Calculated properties

DFT-PBEsol predicts that perovskite-phase LaLuO3 (+2% biaxial strain in the (110) film plane, Pnma symmetry, pseudocubic axes a ≤ b, one domain, cell shape and volume fixed, 0 K) (remark: not checked against measurements) has a lowest principal static k-value of 26.6, an intermediate principal static dielectric constant of 29.6 and a largest principal zero-frequency dielectric constant of 36.4.

r2SCAN with semicore states gives an O atom (bonded to 2 Ga at 1.80 to 1.99 Å) in amorphous In-Ga oxide (In:Ga = 1:2) (defect-free, quenched sample 5) (remark: such values missed their lab check; a learned potential made the glass) a ¹⁷O quadrupole coupling C_Q (eQV_zz/h) of 5.69 MHz.

TASK on r2SCAN geometries gives InN:Si (P6₃mc) with [Si] = 4.5×10²⁰ cm⁻³ (1.39% of In sites) (periodic charge-neutral doping, pristine r2SCAN lattice constants, SOC not included) (remark: not checked against measurements) an EF − E_CBM of the pure host at equal electron concentration with a homogeneous compensating background charge of 1.181 eV.

DFT-HSE06 predicts that Pd on Zr's site in HfZrO4 in Cmmm (remark: less sure for a partly filled d or f shell; a charge may not be stable; the host's gap may be too narrow) has an E(0/−1) - E_VBM of 2.28 eV, an E_CBM - E(0/−1) of 3.08 eV, an E(−1/−2) - E_VBM of 2.46 eV and an E_CBM - E(−1/−2) of 2.90 eV.

DFT-r2SCAN gives vacancy-assisted Mn migration in hafnium diboride in P6/mmm, #191 (substitutional on the Hf site, paired with V_Hf) a QTAIM charge of Mn in the ground-state configuration of 1.01 e, a magnetic moment of Mn in the lowest-energy state of 3.55 Bohr magnetons, a relaxation volume in the lowest-energy state of -5.8 Å³, a shortest Mn-B distance in the lowest-energy state of 2.47 Å and a shortest Mn-Hf distance in the lowest-energy state of 3.11 Å.

r2SCAN on HSE06 geometries gives the N-vacancy pair (NO–VO) in cubic yttrium oxide in Ia-3, #206 (charge 0, spin 1/2, about C1 symmetry, nucleus: O with 4 Y at 2.23 to 2.30 Å, 2.23 Å from the atom with the most spin) (remark: in a test radical the isotropic part was over 25% off the all-electron value) a ¹⁷O Fermi contact term of -8.60 MHz and a ¹⁷O anisotropic HFCC A_aniso (A∥ = A_iso + 2A_aniso) of -1.72 MHz.

DFT-HSE06 gives a Ge dangling bond bonded to two Si atoms and one Ge atom near the interface between SiO2 and fully relaxed Si0.5Ge0.5(001) (1.4 Å into the Si0.5Ge0.5 from interface 1, total charge 0, reaction: Ge-F + H2O → Ge-OH + HF) (remark: one path at one site in one model; not checked against measurements) an IS energy vs. isolated neutral passivated site + H2O(g) of 0.00 eV, a TS energy vs. isolated neutral passivated site + H2O(g) of 1.03 eV and an EFS relative to isolated neutral passivated site + H2O(g) of 0.18 eV.

LDA on r2SCAN+rVV10 geometries predicts that a polar Pca2_1 ZrO2(001) slab between the (110) faces of two tungsten electrodes shorted together (8 cation planes thick, bcc W strained to fit the film, abrupt single-domain model, polarization counted from cubic fluorite, with 1/2 O added for each outermost cation at its top interface, polarized away from the top interface) (remark: the same calculation in HSE06 missed its lab check) has an n-type SBH (polarization away from the interface) of 1.21 eV, an electron injection barrier at the electrode to which the polarization points of 1.58 eV, a p-type SBH (polarization away from the interface) of 2.59 eV and a hole SBH at the interface on the head side of the polarization vector of 2.23 eV.

ωB97M-V/SMD//B3LYP-D4 predicts that HBr-mediated In–Sb bond scission in the InSb model cluster InCl2(H2O)-SbH2 in water (explicit solvation by 3 extra waters, 1 molar etchant in preassociated form, bond from metal to entering group formed first) (remark: this method missed its lab check; includes the metal's uptake of water; the metal may hold too few waters) has a TS3 free energy vs. free reactants (In-Sb bond rupture, 25 °C) of 16.9 kJ mol⁻¹.

r2SCAN+rVV10 predicts that bare buckled-dimer Si(100), p(2×2) cell, following sulfur adsorption to 13.5 × 10¹⁴ cm⁻² (1.18 nm^2 surface supercell) (remark: a rebuilt layer, which a real surface needn't reach) has a Bader charge before modification (mean), lifted surface Si bonded to 4 added S of -0.02 e and a mean q_Bader(Si) after modification, lifted surface Si bonded to 4 added S atoms of 2.71 e.

DD-PBE0 on HSE06 geometries predicts that an Au interstitial defect (Au_i) in α-alumina (charge 0, spin 1/2, about C1 symmetry, nucleus: Al with 5 O at 1.79 to 1.95 Å, 2.28 Å from the atom with the most spin) (remark: this charge is never the stable one; the isotropic part lacks core polarization) has a ²⁷Al Fermi contact coupling A_iso of 141 MHz and a ²⁷Al anisotropic hyperfine constant b (A∥ = a + 2b) of 8.69 MHz.

LDA on r2SCAN+rVV10 geometries predicts that a free-standing (001) film of 6 cation layers cut from monoclinic (P21/c) Hf0.5Zr0.5O2 (Hf and Zr in alternate planes, 2×1 cell, bare, doped with 1 La for Hf and 1 F for O per 53 Å² cell, dopants in the second cation layer at the face with the lower vacuum level before doping) (remark: not checked against measurements) has a ΔE_sol for host + hexagonal La2O3 + HF → La-doped host + monoclinic HfO2 + H2O of -1.146 eV per La and a doping-induced change in the vacuum-level step (face with the higher undoped vacuum level minus face with the lower) of -0.53 eV.

PBE0-D3(BJ) on a saddle from the learned potential OrbMol-v2 gives the gas-phase protolysis TaH3Cp2 + HBr → TaH3CpBr + CpH (remark: not checked against measurements; DFT didn't confirm this saddle) an electronic energy of the transition state for step 1 of 2 on the singlet pathway relative to the separated reactants of 96.5 kJ mol⁻¹ and an electronic energy of the transition state for step 2 of 2 on the singlet pathway relative to the separated reactants of 137.9 kJ mol⁻¹.

optB88-vdW//rev-vdW-DF2 predicts that Al(CH3)3* → Al(CH3)2* + CH3* over NiAl(110) terminated by Al and Ni, iPr-amd precoverage 1.2 nm⁻² (1.64 nm² cell, iPr-amd: N,N'-diisopropylacetamidinate) (remark: the same calculation in rev-vdW-DF2 missed its lab check on clean surfaces' barriers; the saddle has no imaginary mode on a rigid slab) has a reverse reaction barrier with respect to separately adsorbed products of 0.60 eV.

HSE06 ΔSCF on r2SCAN+rVV10 geometries gives a Mg atom (bonded to 7 C, and to As of the surface) of intact adsorbed MgCp2 on bare GaAs(110) (coverage 0.74 per nm²) (remark: not checked against measurements; partly dissociated, with a bond stretched by over 18%) a core-level Mg 2p3/2 binding-energy shift relative to Mg bonded to 10 C in gaseous MgCp2 of -1.02 eV.

DFT-HSE06 gives Co on Si's site in 3C-SiC in F-43m (net spin 3 μB at charge 0 and 4 μB at charge -1, in a metastable form at charge 0) (remark: the spin is unsure; such energies were too low in their lab check) a vertical optical emission energy, conduction band to defect, charge 0 before capture of 1.00 eV, a vertical photoionisation energy for electron release from charge state -1 of 1.56 eV, a vertical transition energy for radiative hole capture, initial charge state -1 of 0.67 eV and an E_opt (vertical), hole photoionization to the valence band from charge 0 of 1.23 eV.

DFT-r2SCAN gives an In atom (bonded to 6 O; to 5 O without the defect; 3.16 Å from the defect) at interstitial H (charge -1; as a hydroxyl; nearest metals Ga at 2.7 Å, Zn at 2.7 Å, In at 2.8 Å, In at 3.0 Å and In at 3.2 Å) in amorphous In-Ga-Zn oxide (In:Ga:Zn = 10:1:1) (remark: such values missed their lab check, which had only other elements; a learned potential made the glass; it may ionize in a larger cell; metals trap two of the electrons, and in HSE06 such forms are almost never as stable as charge +1; includes a lasting rearrangement of the glass) a ¹¹⁵In NQCC (C_Q) of 222 MHz and an electric-field-gradient (EFG) asymmetry η of 0.59.

r2SCAN+rVV10 on rev-vdW-DF2 geometries predicts that an ordered monolayer of the thiol C10H5F17S (R-SH → RS* + ½ H2, R = 1H,1H,2H,2H-perfluorodecyl) on clean platinum (111) surface (remark: not checked against measurements; a small difference, which magnifies errors) has a grafting energy per additional molecule between grafting densities of 2.50 and 3.00 nm⁻² (negative = favourable) of -2.0 eV and a grafting energy per additional molecule between grafting densities of 3.00 and 3.75 nm⁻² (negative = favourable) of -1.9 eV.

r2SCAN with HSE06 band edges + a polaron self-interaction correction gives Mg incorporated on the Si sublattice (MgSi) in zircon (ZrSiO4) (optimal growth conditions for doping, Mg at -5.03 eV and Si at -7.11 eV on a chemical-potential scale where the pure elements are 0) (remark: not converged with the cell's size; not checked against measurements) a formation energy at the VBM for charge state -1 of 6.44 eV.

r2SCAN+rVV10 gives the ligand transfer F* + Sn(acac)2 → acac* + SnF(acac), which hands acac to a top Sc atom (originally bonded to 5 F) on ScF3(100), fivefold site (1.62 nm^2 surface supercell) (remark: this method missed its lab check on barriers; a higher saddle may lie on the way; a lower path may exist; the saddle covers only a later part of the step) an activation energy referenced to the starting configuration of the path of 0.19 eV and a transition-state energy relative to the separated reactants of -1.54 eV.

r2SCAN+rVV10//rev-vdW-DF2 predicts that AlH3(N(CH3)3)/Mo(110) precovered with Al at a density of 14.3 nm⁻² (cell cross-section 1.12 nm^2) (remark: the same calculation in rev-vdW-DF2 missed its lab check on clean surfaces) has a ΔE_ads (negative for stable adsorption) of -2.14 eV.

HSE06 on r2SCAN geometries predicts that a Ga atom (bonded to 4 O; 3.04 Å from the defect) at an O vacancy with one H 2.3 Å away (charge -1; as H on metal; the missing O was bonded to 2 In and 1 Ga; the metals nearest to the vacant site are Ga at 1.4 Å, In at 1.8 Å, In at 2.2 Å, Ga at 3.3 Å and Zn at 3.5 Å) in amorphous InGaZnO4 (cooled at 3 K/ps) (remark: such values missed their lab check; a learned potential made the glass; metals trap two of the electrons, and in HSE06 such forms are almost never as stable as charge +1) has a C_Q(⁷¹Ga) of -27.2 MHz.

TASK predicts that an N vacancy near the interface of pseudomorphic Al0.5Ga0.5N on GaN(0001) (0.9 Å into the GaN from interface 2, the N face, (000-1), of GaN against Al0.5Ga0.5N, at a site bonded to 1 Al + 3 Ga) (remark: one site in one model; shallow levels aren't counted) has a most stable defect charge state with the Fermi energy at the valence-band maximum of GaN of 3 e and a q (EF at GaN CBM) of -1 e.

HSE06 ΔSCF predicts that a Si atom (bonded to 2 Si at 2.33 to 2.35 Å and 2 Ge at 2.39 to 2.42 Å; 3.9 Å from the defect's centre; 4.8 Å into the Si0.5Ge0.5 from the interface) at a Si vacancy (charge 0; 7.7 Å into the Si0.5Ge0.5 from the interface) in a stack of pseudomorphic Si0.5Ge0.5 on Si(001) (remark: atoms' shifts narrowly missed their lab check; one small model of the interface; the frozen core made Si's shifts 12% too large in test molecules) has a ΔBE (Si 2p, same atom, with defect minus without) of -0.14 eV.

LAK on r2SCAN geometries predicts that an O atom (bonded to 2 In and 2 Zn at 1.95 to 2.24 Å) in amorphous In-Zn oxide (In:Zn = 2:1) (defect-free, quenched sample 8) (remark: such values missed their lab check; a learned potential made the glass) has a ¹⁷O quadrupole coupling C_Q (eQV_zz/h) of 1.70 MHz.

HSE06-D3(BJ)//r2SCAN+rVV10 with a CCSD(T) cluster correction predicts that the etch step (*O)3Si(NH2) + H2O(g) → (*O)3Si(OH) + NH3(g) (H2O replacing NH2) on NH2-terminated α-cristobalite SiO2(101) at 4.9 NH2 nm⁻² (supercell cross-section 1.63 nm²) (remark: r2SCAN+rVV10 missed its lab check on barriers; the surface is metastable, as it has a lower form) has an activation barrier relative to the adsorbed reactants of 1.61 eV, a transition-state energy relative to the separated reactants of 1.11 eV and a reverse barrier from the adsorbed products of 1.71 eV.

optB86b-vdW on r2SCAN geometries predicts that vacancy-assisted Sc migration in titanium disilicide in Fddd, #70 (Ti-site substitutional–vacancy pair, vacancy also on the Ti site, a shortest and c longest axis) (remark: the same calculation in r2SCAN missed its lab check; an upper bound) has an activation energy of diffusion at a fixed vacancy concentration of 3.68 eV.

ωB97M-V//ωB97X-D3(BJ) gives gaseous As(iPr)2 (name: diisopropylarsenic) (remark: not checked against measurements) an IP_ad of 7.13 eV.

rev-vdW-DF2 predicts that the band of the Ta-Cl stretch of Cl bonded to Ta (one mode per cell) at the reacting site after the step TaCl5 → TaCl4* + Cl* on pristine Ir(111) (supercell cross-section 1.0 nm²) (remark: not checked against measurements; the product may have lower forms) has an infrared intensity per cell for polarization perpendicular to the surface of 19 km/mol.

rev-vdW-DF2 gives WF6 adsorbed on Si-terminated tetragonal WSi2(112) precovered with 18.5 W per nm² (1.24 nm² cell) (remark: this method missed its lab check on clean surfaces; an adsorbed state may be short-lived; it may split as it lands; the layer is metastable; it binds differently on the clean surface) a weakening of adsorption relative to the clean surface (positive if weaker) of -3.63 eV.

HISS gives Zn incorporated on the Hf sublattice (ZnHf) in zircon-type hafnium silicate (spin magnetic moments of 0 and 1 μB in charge states 0 and -1, respectively, metastable in charge state -1) (remark: one charge is never the lowest (negative U)) a generalised configuration coordinate offset ΔQ between the 0 and -1 charge states of 6.39 amu^½ Å and a largest atomic displacement between the 0 and -1 charge states of 0.91 Å.

DFT-r2SCAN predicts that a Zn atom (with a share of the trapped electrons; neighbours O at 1.95, 2.08 and 2.39 Å; nearest metal Ga at 2.36 Å; 2.25 Å from the defect) at interstitial H (charge -1; as a hydroxyl; nearest metals Zn at 2.2 Å, Ga at 2.6 Å, Ga at 2.7 Å, Ga at 2.8 Å and Ga at 2.9 Å) in amorphous Ga-Zn-O with Ga:Zn = 5:1 (remark: a learned potential made the glass; metals trap two of the electrons; includes a lasting rearrangement of the glass) has a s-electron gain inside the atomic sphere vs. the same atom with no defect of 0.13.